{"compound": "α-Al₂O₃(0001) (hydroxylated, bridging OH: 15.3 nm⁻²)", "system": "band of the O-H stretch of hydrogen-bonded OH bonded to two Al and Hf (the higher in wavenumber of 2 such; one mode per cell) at the reacting site after the step O-HfCl3* + H2O → O-HfCl2(OH)* + HCl (earlier: HfCl4 binds at O-H and loses Cl as HCl), 1.4 nm² supercell", "method": "r2SCAN+rVV10", "remark": "such values missed their lab check in r2SCAN+rVV10; the product may have lower forms", "harmonic frequency [cm-1]": 3430, "vibrational wavenumber in the harmonic approximation with hydrogen exchanged for deuterium [cm-1]": 2497}
{"compound": "AlN(0001) with 3/4 ML NH₂ and 1/4 ML NH₃ on the top-layer Al atoms", "system": "reaction N-H* + Ru(EtCp)(dmpd) → N-Ru(EtCp)* + Hdmpd (Ru(EtCp)(dmpd) = (2,4-dimethylpentadienyl)(ethylcyclopentadienyl)ruthenium), A = 1.00 nm², P = 10 Pa", "method": "transition-state theory on HSE06-D3(BJ)//r2SCAN+rVV10", "remark": "r2SCAN+rVV10 missed its lab check on sticking probabilities; a higher saddle may lie on the way; crowded by its periodic images; the polar slab has an unscreened field", "Arrhenius activation energy at 250 °C, relative to the adsorbed state [eV]": 2.97, "decadic logarithm of the rate coefficient in s⁻¹ for reaction out of the adsorbed state at 250 °C": -15.9, "log10 of the back-reaction rate constant in s⁻¹ at 250 °C": 7.5, "base-10 logarithm of the reactive sticking coefficient, 250 °C": -26.7}
{"compound": "wurtzite AlN alloyed with Zn at 8.33% of the metal sites and O at 8.33% of the non-metal sites", "system": "cell relaxed to zero stress, single Al₄₄Zn₄N₄₄O₄ SQS, lowest-energy polarization inversion path found with no imposed uniformity, 48 f.u.", "method": "r2SCAN+rVV10", "cell volume per cation at the saddle point [Å³]": 21.35, "axial ratio c/a of the saddle-point configuration": 1.617, "calculated energy gap (at the transition state) [eV]": 3.81}
{"compound": "dried amorphous SiO2, with strained, exposed Si and 1.4 free OH per nm²", "system": "C atom (bonded to 2 H, C and N; one of 3 alike) of intact adsorbed NEt3, coverage 0.69 per nm²", "method": "r2SCAN on r2SCAN+rVV10 geometries", "remark": "one small patch, and a learned potential made the glass; the surface is metastable, as it has a lower form", "ground-state q_Bader(C) [e]": 0.28, "Q_Bader of C (final state, incl. core-hole charge) [e]": -0.80, "gain in QTAIM electron population of the adsorbate due to the core hole (exaggerates the charge transfer)": 0.09, "peak-to-peak variation of the initial-state carbon 1s shift among like atoms [eV]": 0.17}
{"compound": "gas-phase reaction of Ge(NH₂) with a free electron to produce Ge and the NH₂⁻ anion", "method": "PBE0-D3(BJ)//ωB97X-D3(BJ)", "remark": "not checked against measurements; an atom's spin-orbit lowering may be too small", "0 K thermochemical limit for the reaction [eV]": 3.06}
{"compound": "polar orthorhombic (Pca21) ZrO2 with Ce on 6.25% of the cation sites", "system": "clamped to the polar phase's (001) plane at 0% biaxial strain, in its own lowest orientation, one quasi-random Zr30Ce2O64 cell", "method": "GGA-PBEsol", "remark": "not checked against measurements", "smallest pseudocubic lattice constant [Å]": 5.077, "intermediate pseudocubic lattice constant [Å]": 5.098, "length of the longest pseudocubic cell edge [Å]": 5.274}
{"compound": "H atom transfer from adsorbed H₂O to the Si-terminated Mo₃Si(110) surface, leaving OH*", "method": "optB88-vdW//rev-vdW-DF2", "remark": "the same calculation in rev-vdW-DF2 missed its lab check", "activation energy from the adsorbed reactant [eV]": 0.97, "TS energy vs. gas-phase reactant [eV]": 0.36}
{"compound": "a-HfO₂ slab with 6.7 surface OH per nm²", "system": "reaction O-H* + MoO2Cl2 → O-MoOCl2(OH)*, 1.19 nm² surface unit cell", "method": "ωB97M-V//r2SCAN+rVV10", "remark": "r2SCAN+rVV10 missed its lab check on barriers; a higher saddle may lie on the way; one patch of a glass that a learned potential made", "activation barrier relative to the adsorbed state [eV]": 0.56, "E_TS relative to the separated reactants [eV]": -1.31}
{"compound": "near-interface Ge dangling bond with two Si and one Ge back-bonds at SiO₂ on strain-relaxed Si₀.₂₅Ge₀.₇₅(001)", "system": "1.4 Å into the Si0.25Ge0.75 from interface 1, total charge +1, reaction: Ge-H + H on an anion → bare Ge + H2", "method": "HSE", "remark": "one path at one site in one model; this method missed its lab check", "reverse reaction barrier [eV]": 0.42}
{"compound": "4H-carborundum", "system": "Si self-interstitial (Siᵢ), 4H polytype, charge -1, spin 1/2, about C1 symmetry, nucleus: Si with 4 C at 1.79 to 1.89 Å, 2.82 Å from the atom with the most spin", "method": "DD-PBE0 on HSE06 geometries", "remark": "this charge is never the stable one", "Voronoi atomic spin population ρ [electrons]": 0.015}
{"compound": "amorphous In-Ga-Zn oxide (In:Ga:Zn = 3:1:1)", "system": "98 O atoms, defect-free, quenched sample 1", "method": "r²SCAN", "remark": "not checked against measurements; a learned potential made the glass", "site-to-site standard deviation of the initial-state oxygen 1s core-level shift [eV]": 0.34, "lowest initial-state O 1s BE shift relative to the site average [eV]": -0.79, "ΔBE_max(O 1s) (initial-state approximation, referenced to the site average) [eV]": 0.86}
{"compound": "surface reaction Zn(C₂H₅)F_ads → Zn(C₂H₅)_ads + F_ads on single-crystal Rh(111)", "method": "RPBE//rev-vdW-DF2", "remark": "this method puts whole depositions too far uphill", "ΔE_r (each adsorbed species calculated separately) [eV]": 0.03}
{"compound": "amorphous In-Ga-Zn-O (In:Ga:Zn = 1:4:1)", "system": "Ga atom (bonded to 5 O at 1.83 to 2.18 Å), non-defective cell, melt-quench realization 1", "method": "HSE06 on r2SCAN geometries", "remark": "such values missed their lab check; a learned potential made the glass", "⁷¹Ga C_Q [MHz]": -25.2}
{"compound": "MgCuSn", "space_group": "F-43m", "system": "r2SCAN structure", "method": "HSE", "⟨v_F⟩ [×10⁵ m/s]": 12.3}
{"compound": "aqueous cleavage of the Zn-O bond of Zn(OH)(H2O)2-OGa(OH)2(H2O) (a cluster model of an oxide of In, Ga, Zn or Sn, such as IGZO or ITO) by H2O2 (keeping its O-O bond)", "system": "3 extra explicit H2O, [etchant] = 1 M, incoming ligand coordinates to the metal first", "method": "PBE0-D3(BJ)/SMD//B3LYP-D4", "remark": "this method missed its lab check; includes the metal's uptake of water; the metal may hold too few waters; forms with a further bridge, which can be much lower, were left out", "Gibbs energy change ΔG for forming the prereaction complex from the separated reactants at 25 °C [kJ mol⁻¹]": -7.6, "free energy of TS1 with respect to the isolated reactants at 25 °C (Zn–O formation with 2 H transfers) [kJ mol⁻¹]": 7.1, "ΔG of the intermediate vs. separated reactants (bond intact, new ligand other than H2O on the metal, 25 °C) [kJ mol⁻¹]": -1.2, "G_rel(TS2) at 25 °C (Zn–O bond rupture, isolated reactants = 0) [kJ mol⁻¹]": 9.5, "Gibbs free energy change from the separated reactants to the product complex at 25 °C [kJ mol⁻¹]": 6.2}
{"compound": "adsorption layer of CO on the (10-11) facet of epsilon-phase TaN with nitrogen termination", "system": "1.12 nm² surface supercell", "method": "rev-vdW-DF2", "remark": "not checked against measurements; at best metastable in rev-vdW-DF2; lies above a mixture of thinner and denser layers in rev-vdW-DF2", "average E_ads at 11.6 adsorbates/nm², negative for exothermic adsorption [eV]": -1.05, "average E_ads at 12.5 adsorbates/nm², negative for exothermic adsorption [eV]": -0.95}